We ran PET-MAD-S 1.6 (machine-learned potential) on orthorhombic RbKAl₂F₈ in No. 65 and found that its E_f is -3.67 eV per atom.
We ran LAK on fcc Ir and found that its electronic DOS in a window of about ±0.4 eV centered on the Fermi energy is 0.822 states/eV per atom.
When Hf2Zr3Si2N3 in Immm is calculated with vdW-DF-C09 (remark: doubtful: it includes the strain energy of another functional's geometry), the E_f is -1.26 eV per atom.
We ran PBE on the point defect Laᵢ[0] in hexagonal La₅Sb₃ in No. 193 (32-atom supercell) and found that its electronic DOS in a window of about ±0.4 eV centered on the Fermi energy is 1.061 states/eV per atom.
We ran PBE+D3(BJ) on an atomically thin sheet of orthorhombic WMoTe₄ in No. 31 (4-layer stack) and found that its electronic DOS in a window of about ±0.2 eV centered on the Fermi energy is 0.259 states/eV per atom.
When the point defect Hᵢ[0] in cubic Ba₂NaOsO₆ in No. 225 (30-atom supercell) is calculated with HSE06, the total spin moment per cell is 4 μ_B and the maximum spin magnetic moment on a single atom is 0.708 μ_B.
In the lab, MgO (rock salt, Fm-3m) shows a band gap of 7.7 eV. When wurtzite MgO in P63mc is calculated with HSE06@PBE, the calculated bandgap is 4.99 eV.
When rhombohedral Li₄PCl in No. 166 is calculated with PBE, the K0 is 23 GPa.